Compound & System & Theory & Nearest-neighbor distance from adsorbate Ru to surface Ru [Å] & Shortest C–Ru bond length between adsorbate and surface [Å] & Shortest O–Ru bond length between adsorbate and surface [Å] & Longest Ru–C bond in the adsorbed species [Å] & Longest intra-adsorbate C-C bond length [Å] & r(C–O) within the adsorbate [Å] \\
\hline
Ru(chd)(CO)3 adsorbed on Ru(0001) precovered with 3.8 NH per nm² & 1.59 nm² cell, chd: 1,3-cyclohexadiene & rev-vdW-DF2 & 2.66 & 2.03 & 2.21 & 2.29 & 1.54 & 1.25 \\